DFT results

| Formula | Symmetry | Case | Method | Result |
|---|---|---|---|---|
| hafnium ruthenium gallium silicide Hf2Ru5GaSi2 | #127 | Ru-99 Mossbauer data | DFT-r2SCAN | ⟨δ⟩ relative to Ru metal -0.37 mm/s |
| zirconium copper germanide ZrCuGe | #139 | - | DFT-r2SCAN | modulus of elasticity in shear 85.9 GPa; Young's modulus 214 GPa; Poisson coefficient 0.25; density 7.71 g cm⁻³; bulk modulus B 141 GPa; universal elastic anisotropy index 0.36 |